vdW-DF-cx run on Ge2SnCl7F (space group Cm, no. 8) finished: calculated band gap = 1.6 eV
HSE12s run on diphosphorus trisulfide (space group Pmn21, no. 31), nanosheet, 1 monolayer finished: calculated band gap = 3.6 eV
HSE06 hybrid DFT run on ZrNH (space group F-43m, no. 216) finished: calculated band gap = 2.7 eV
r2SCAN meta-GGA run on Ag2SnTe3 (space group Fdd2), (010) surface, 13.5 Å film finished: calculated band gap = 0.5 eV; vs experiment: bulk Ag2SnTe3 (phase not stated): band gap = 0.08 eV (electrical)